TiO2 (P3121, no. 152); DFT (PBEsol); relative energy (rutile phase = 0) 153.0 meV per atom
MgH2 (Imma, no. 74), relaxed from Imma; DFT (PBE); relative energy (rutile phase = 0) 110.0 meV per atom
GeO2 (P-3m1, no. 164); DFT-LDA (remark: doubtful: it includes the strain energy of another functional's geometry); relative energy (rutile phase = 0) 178.5 meV per atom
RuO2 (Pa-3); DFT (r2SCAN) (remark: doubtful: it includes the strain energy of another functional's geometry); relative energy (rutile phase = 0) 62.74 meV per atom